Simulation summary

HSE gives CaCo2O4 [P21/m] a calculated least direct gap of 4.15 eV.
HSE gives pyrochlore Tl2Ge2O7 a calculated least direct gap of 1.41 eV and a calculated band gap with spin-orbit coupling of 1.34 eV.
HSE predicts that Ca2HfGeO6 [Cmc21] has a calculated least direct gap of 5.35 eV and a calculated band gap with spin-orbit coupling of 5.35 eV.
HSE gives Al2Si8C9O [Pmc21] a calculated least direct gap of 3.48 eV.
HSE gives MgV3O4 [P-4m2] a calculated least direct gap of 3.16 eV.
HSE gives tetragonal Mg3Al2SnTe8 [P-4, no. 81] a calculated least direct gap of 1.35 eV and a calculated band gap with spin-orbit coupling of 1.09 eV.
HSE gives monoclinic HfO(OH)2 [P21/c, no. 14] a calculated least direct gap of 6.69 eV and a calculated band gap with spin-orbit coupling of 6.63 eV.
HSE gives hexagonal ScHTe [P63/mmc, no. 194] a calculated least direct gap of 1.53 eV and a calculated band gap with spin-orbit coupling of 1.25 eV.
HSE predicts that Mg2Zn2InNS4 [Pca21] has a calculated least direct gap of 1.63 eV and a calculated band gap with spin-orbit coupling of 1.60 eV.
HSE gives monoclinic AlV3O9 [C2/c, no. 15] a calculated least direct gap of 3.90 eV.
HSE predicts that tetragonal Mg4HgAl2Te8 [I-4m2, no. 119] has a calculated least direct gap of 1.77 eV and a calculated band gap with spin-orbit coupling of 1.53 eV.